[DFT-PBEsol] MnVO4 (manganese vanadium oxide) (Cmmm): N(E) within ~0.2 eV of EF = 0.484 states/eV per atom, near-EF spin polarization = -27.80 %, largest single-site spin moment (m_max) = 2.588 Bohr magnetons
[DFT-PBEsol] CaY2CrO6 (R-3): N(E) within ~0.2 eV of EF = 0.560 states/eV per atom, near-EF spin polarization = 100 %, largest single-site spin moment (m_max) = 1.859 Bohr magnetons
[DFT-PBEsol] ZrSiO4 (Cm) (remark: doubtful): hole effective mass (harmonic mean over directions) = 2.111 m_0
[DFT-r2SCAN] GaAl2PAs2 (I-4m2), +2% biaxial strain in the (001) plane: theoretical minimum direct band gap = 1.584 eV
[DFT-PBE] ScAlO3 (scandium aluminum oxide) (R32): polycrystalline shear modulus in the Voigt-Reuss-Hill approximation = 100.3 GPa, Hill Young's modulus EH = 257.4 GPa, elastic tensor component C11 = 357.9 GPa, elastic tensor component C12 = 151.1 GPa, elastic tensor component C13 = 116.5 GPa; vs expt.: ScAlO3 (perovskite, Pnma): shear modulus = 140 GPa (isotropic aggregate value)
[PW91] ordered Hf0.25Zr0.75O2 (P-4m2) (remark: doubtful): hole effective mass (harmonic mean over directions) = 1.562 m_0
[DFT-r2SCAN] BaSrRu2O6 (barium strontium ruthenium oxide) (P4/mmm): N(E) within ~0.2 eV of EF = 0.253 states/eV per atom, near-EF spin polarization = -62.41 %, largest single-site spin moment (m_max) = 1.472 Bohr magnetons
[DFT (LDA)] Fe-Pt-Ni compound Fe2PtNi (Pmm2): total magnetic moment per atom = 1.49 Bohr magnetons per atom
[DFT-r2SCAN] beta-MoSi2: polycrystalline shear modulus in the Voigt-Reuss-Hill approximation = 164.8 GPa, Hill Young's modulus EH = 396.2 GPa, elastic tensor component C11 = 441.2 GPa, elastic tensor component C12 = 75.69 GPa, elastic tensor component C13 = 129.2 GPa; vs expt.: MoSi2 (I4/mmm): Young's modulus = 420 GPa; MoSi2 (tetragonal, I4/mmm): shear modulus = 166.5 GPa (about 96% dense, 6.041 g/cc)
[LAK] TaGe (tantalum germanide) (I-4m2): N(E) within ~0.2 eV of EF = 0.507 states/eV per atom, mean magnitude of the group velocity on the Fermi surface = 6.944 10⁵ m/s
[HSE06@PBE] Ge2NI, sheet: theoretical band gap Eg = 1.41 eV
[DFT-PBEsol] Sc2MnSiN4 (P-6m2): theoretical band gap Eg = 0.00 eV
[DFT-PBEsol] Fe2AlO4 spinel: volume per atom = 10.1 Å³ per atom
[DFT-PBEsol] InAlPSb (Pmm2): polycrystalline shear modulus in the Voigt-Reuss-Hill approximation = 29.38 GPa, Hill Young's modulus EH = 75.71 GPa, ν_VRH = 0.288, Vickers hardness (empirical model) = 4.436 GPa, longitudinal acoustic velocity (polycrystalline average) = 4.670 km/s
[DFT (LDA)] Li2NbOsS6 (lithium niobium osmium sulfide) (R-3), 4 GPa: N(E) within ~0.2 eV of EF = 0.688 states/eV per atom
[TPSS] WMoSe2Te2 (Pm), ε_[100] = -2%, uniaxial: theoretical band gap Eg = 0.00 eV
[r2SCAN+SOC] delta-TaN (Fm-3m): mean magnitude of the group velocity on the Fermi surface = 10.10 10⁵ m/s
[DFT-PBE] ScCo4Si (scandium cobalt silicide) (P-6m2), biaxial ε∥ = -1.2%, (0001) plane: volume per atom = 12.9 Å³ per atom
[LAK] HfMoWTiO8 (Pmmm), biaxial ε∥ = +2%, (100) plane (remark: doubtful: the average over energy may be far from the value at the Fermi level itself, and can even change the other way): N(E) within ~0.4 eV of EF = 0.318 states/eV per atom
[DFT-PBEsol] Hf3Ta3Al6C10 (hafnium tantalum aluminum carbide) (P-3m1), using the Hf3Zr3Al6C10 cell parameters: N(E) within ~0.4 eV of EF = 0.188 states/eV per atom
[MACE-MPA-0 (machine-learned potential)] InGaSeTe (P4/mbm): volume per atom = 29.3 Å³ per atom
[PW91] cubic BSb: electron effective mass = 0.33 m_0
[DFT-PBEsol] VMoN2 (vanadium molybdenum nitride) (P3m1), biaxial ε∥ = -1.5%, (0001) plane: volume per atom = 8.9 Å³ per atom
[r2SCAN+rVV10] Pd5CdSe (palladium cadmium selenide) (P4/mmm): volume per atom = 16.1 Å³ per atom
[DFT-r2SCAN] vacancy-ordered double perovskite Cs2SnBr6: volume per atom = 36.8 Å³ per atom
[DFT-r2SCAN] Mg2ZnO3 (P3m1), -1.6% biaxial strain in the (0001) plane: a = 3.215 Å, c lattice constant = 15.59 Å, ρ = 3.854 g/cm^3, nearest-neighbor distance averaged over all atoms = 1.959 Å, min. Zn–1NN distance = 1.971 Å, longest Zn–neighbour distance in the first coordination sphere = 1.980 Å
[WC] C15 CaAl2 (Fd-3m): N(E) within ~0.2 eV of EF = 0.467 states/eV per atom
[PET-OMat-S (machine-learned potential)] GaInAsSb (Pmm2), ε_[010] = -1%, uniaxial: volume per atom = 29.7 Å³ per atom
[DFT-PBEsol] GeScBiTe4 (Cmme): ΔHf = -0.41 eV atom⁻¹
[GFN1-xTB (tight binding)] ZrWS2Se2 (Pm) (remark: doubtful: it relaxed to a cell whose proportions differ from the given one's by over 8%): lowest q = 0 optical phonon frequency ν_opt (minus sign if imaginary) = 18.82 1/cm
[PET-OMat-S (machine-learned potential)] Bi2Se3 (bismuth selenide), sheet: ΔHf = -0.38 eV atom⁻¹
[PBE0@PBE] ordered W0.5Mo0.5O3 (Pm): theoretical band gap Eg = 3.64 eV